DFT results

HSE06+BSE run on yttrium aluminum tantalum oxide YAlTa2O8 in P2 finished: EB of the lowest-lying direct exciton = 0.784 eV, photon energy of the first optically allowed exciton resonance = 4.769 eV, R(589 nm) = 13.88 %, refractive index at 589 nm = 2.188
HSE06+BSE run on Sr2PbB3P3O15 in C2 finished: EB of the lowest-lying direct exciton = 1.190 eV, photon energy of the first optically allowed exciton resonance = 5.824 eV, index of refraction n at a wavelength of 589 nm accounting for electron-hole attraction = 1.798
G0W0+BSE run on yttrium tungsten oxide Y6WO12 in R-3 finished: EB of the lowest-lying direct exciton = 1.243 eV, photon energy of the first optically allowed exciton resonance = 4.564 eV, index of refraction n at a wavelength of 589 nm accounting for electron-hole attraction = 2.013
HSE06+BSE run on Al1 B1 Ba1 F2 O3 in P6_3/m, 8 GPa finished: EB of the lowest-lying direct exciton = 1.810 eV, photon energy of the first optically allowed exciton resonance = 7.928 eV, index of refraction n at a wavelength of 589 nm accounting for electron-hole attraction = 1.741
HSE06+BSE run on Cs1 F6 K1 S1 in P312, using the CsKSeF6 cell parameters finished: EB of the lowest-lying direct exciton = 2.301 eV, photon energy of the first optically allowed exciton resonance = 2.996 eV, optical absorption threshold at 10 per micron = 2.907 eV, R(589 nm) = 5.743 %, refractive index at 589 nm = 1.630
HSE06+BSE run on germyl chloride (GeH3Cl) in Cmc2_1 finished: EB of the lowest-lying direct exciton = 1.549 eV, photon energy of the first optically allowed exciton resonance = 4.730 eV, index of refraction n at a wavelength of 589 nm accounting for electron-hole attraction = 1.802
G0W0+BSE run on carbon diselenide (CSe2) in Cmce, 0.5 GPa finished: EB of the lowest-lying direct exciton = 1.562 eV
HSE06+BSE run on RaMnWO6 in P312, at 6 GPa finished: EB of the lowest-lying direct exciton = 1.402 eV, photon energy of the first optically allowed exciton resonance = 2.254 eV